Simulation summary

Task: estimate the HSEsol result for ordered Rb1.5K0.5Te (P-4m2).
Answer: computed smallest direct gap 2.627 eV

Q: What does OFR2 give for TaNbCuNi (P4mm)?
A: The computed band gap is 0.0 eV.

Task: estimate the DFT-HSE06 result for MgCdTe2 (P-4m2) (+3% biaxial strain in the (001) plane, other dimensions held).
Answer: computed smallest direct gap 2.039 eV

Task: estimate the TM result for MgGe2 (R-3m).
Answer: volume 20 Å³/atom

Q: What does DFT-r2SCAN give for Cs4BeAs2 (R-3m)?
A: The computed smallest direct gap is 1.490 eV.

Q: What does DFT-HSE06 give for Zn2In3AlO8 (R-3m)?
A: The computed band gap is 3.3 eV.

Q: What does PBEsol on HSE06 bands+SOC give for LiTaOsGe (F-43m)?
A: The electron mobility at 300 K (mean over directions) is 315.1 cm²/(V s) and the hole mobility at 300 K (mean over directions) is 165.1 cm²/(V s).

Task: estimate the DFT-HSE06 result for CaMgTi2O6 (R3).
Answer: electron effective mass 3.31 m_e

Q: What does MACE-MPA-0 (machine-learned potential) give for HgSn4S5 (R-3m) (in the unit cell of PbSn4S5)?
A: The lowest optical phonon at the zone centre (negative if imaginary) is -32.15 cm⁻¹.

Q: What does BEEF-vdW give for BaFeO3 (Pm-3m) (biaxially strained by -0.75% in the (001) plane) (remark: without LO-TO splitting)?
A: The highest zone-center phonon is 430 cm-1.

Q: What does SevenNet-l3i5 (machine-learned potential) give for Mg2Rh (I4/mcm)?
A: The volume is 19 Å³/atom.

Q: What does DFT-PBEsol give for BeHF (I212121) (biaxially strained by -1% in the (100) plane)?
A: The energy relative to the unstrained cell is 0.413 meV/atom and the mean in-plane stress, positive in tension is -0.637 GPa.

Task: estimate the DFT-PBEsol result for VMn2 (I4/mmm).
Answer: formation energy -0.1 eV/atom

Q: What does DFT-PBEsol give for LaPt4Pd (P-6m2) (remark: without LO-TO splitting)?
A: The highest zone-center phonon is 233 cm-1.

Q: What does DFT (LDA) give for TiSnPtTe6 (P3m1)?
A: The density of states within about 0.2 eV of the Fermi level is 0.515 states/eV per atom.

Task: estimate the DFT-r2SCAN result for MgZnTh2N4 (Pmm2).
Answer: formation energy -1.2 eV/atom

Q: What does DFT-r2SCAN give for Cu3Ge (I4/mmm)?
A: The formation energy is 0.0 eV/atom.

Task: estimate the DFT-PBEsol result for K4H2ClBr (P2/m) (at 4 GPa) (remark: without LO-TO splitting).
Answer: highest zone-center phonon 764 cm-1

Task: estimate the mBEEF result for BaSrZnP2 (Cmc21).
Answer: hole mass (harmonic mean over directions) 0.418 m_e

Q: What does MACE-MPA-0 (machine-learned potential) give for Sr2SnO4 (Cmce) (at 2.5 GPa)?
A: The volume is 15 Å³/atom.

Task: estimate the DFT-PBEsol result for ordered Mg0.8Zn0.2S (R-3m) (remark: without LO-TO splitting).
Answer: highest zone-center phonon 392 cm-1

Task: estimate the PET-OMat-S (machine-learned potential) result for Nb2RuCu (P4/mmm).
Answer: bulk modulus 193 GPa

Q: What does optB88-vdW give for MoPt2 (Immm)?
A: The density of states within about 0.2 eV of the Fermi level is 0.658 states/eV per atom and the mean Fermi velocity is 5.023 10⁵ m/s.

Task: estimate the PET-MAD-S 1.6 (machine-learned potential) result for Ag2CuAsSe4 (I-4).
Answer: bulk modulus 54 GPa

Q: What does DFT-r2SCAN give for Ag3ScIn2Se6 (C2/m)?
A: The volume is 27 Å³/atom.

Task: estimate the DFT-PBEsol result for c-Na3SbS4.
Answer: lowest optical phonon at the zone centre (negative if imaginary) 53.96 cm⁻¹

Task: estimate the OFR2 result for NiCo2Ge2 (P3m1).
Answer: formation energy -0.1 eV/atom

Task: estimate the r2SCAN+rVV10 result for Nb2Mn3Ge (R-3m).
Answer: density of states within about 0.2 eV of the Fermi level 0.780 states/eV per atom, spin polarisation near the Fermi level -6.19 % and largest spin moment on one atom 2.139 μB

Task: estimate the r2SCAN+D3(BJ) result for NbOCl2Br (C2/m) (remark: doubtful).
Answer: hole mass (harmonic mean over directions) 3.227 m_e

Task: estimate the SevenNet-0 (machine-learned potential) result for TaMo2 (Cmcm).
Answer: bulk modulus 237 GPa

Q: What does HSE12s give for SrMg2Bi2 (P-3m1)?
A: The volume is 32 Å³/atom.

Task: estimate the MACE-MPA-0 (machine-learned potential) result for TiRu2RhAl2 (Cmmm) (uniaxially strained by +2.4% along [010]) (remark: without LO-TO splitting).
Answer: highest zone-center phonon 315 cm-1